DFT (LDA) gives Sr₂Ca₃IrPd (No. 2) (remark: doubtful: it includes the strain energy of another functional's geometry) an energy of mixing from Sr2Ca3Ir2 and Sr2Ca3Pd2 in the C2/m structure of -11.96 meV/atom.